{"formula": "GaAs (F-43m) at a substitutional Sb doping level of 6.9×10²⁰ cm⁻³ (As-site dopant fraction x = 3.12%)", "case": "non-SOC calculation, ordered array of neutral impurities, host at its undoped r2SCAN lattice constants", "xc": "r²SCAN", "remark": "not checked against measurements", "energy of the L-point electron valley measured from the conduction-band edge, without doping [eV]": 0.409, "L-valley energy relative to the conduction band edge (doped minus undoped) [eV]": -0.011}
{"formula": "GaP (F-43m) with Si on 3.12% of the P sites (7.7×10²⁰ cm⁻³)", "case": "periodic array of neutral dopants, at the undoped r2SCAN lattice, no spin-orbit coupling", "xc": "LAK on r2SCAN geometries", "remark": "not checked against measurements", "energy of the L-point electron valley measured from the conduction-band edge, without doping [eV]": 0.230, "L-valley energy relative to the conduction band edge (doped minus undoped) [eV]": 0.008, "CBM-referenced Gamma-valley energy of the dopant-free host [eV]": 0.665, "change in Γ-valley energy upon doping, measured from the conduction band edge [eV]": 0.078}